Computed values

Formula & Space group & System & Theory & Remark & Result \\
\hline
Ta5Rh & P4/mmm & - & MS-B86bl & doubtful: it includes the strain energy of another functional's geometry & heat of formation -0.2 eV per atom \\
orthorhombic ScTi$_3$(001) surface & Pmmn & thickness t = 5.2 Å & HSE06 & doubtful: it includes the strain energy of another functional's geometry & surface energy 1.7 J m-2 \\
monoclinic Cu$_6$Ni(001) surface & C2/m & thickness t = 15.0 Å & MEAM (force field) & - & surface energy 1.4 J m-2 \\
trigonal PbS$_3$Sn$_2$ & P$\bar{3}$m1 & substitutional Ag on the Pb site (AgPb), site fraction 1/4 & HSE06 & doubtful: it includes the strain energy of another functional's geometry & substitution energy 0.7 eV \\
trigonal ordered Hf$_{0.25}$Zr$_{0.75}$Zn$_2$ & P3m1 & - & HISS & - & density of states N(E) averaged over approximately E$_F$ ± 0.4 eV 0.741 states/eV per atom \\
RhPtNiGa & F-43m & Mn substituting for Pt, 1 in 8 & MACE-MPA-0 (machine-learned potential) & - & substitution energy 0.3 eV \\
monoclinic BrC$_9$Si$_{10}$ & Cm & near configuration & LDA & doubtful: it includes the strain energy of another functional's geometry & pair interaction energy (negative = attractive) -0.753 eV \\
tetragonal ordered Cd$_{0.25}$Zn$_{0.75}$O & I$\bar{4}$2m & - & SevenNet-l3i5 (machine-learned potential) & - & lowest q = 0 optical phonon frequency ν$_{opt}$ (minus sign if imaginary) 103.8 cm⁻¹ \\